First-principles data

| crystal | symmetry | method | magnetization M [μB per atom] |
|---|---|---|---|
| CaMnTe2O8 | #12 | SCAN+rVV10 | 0.25 |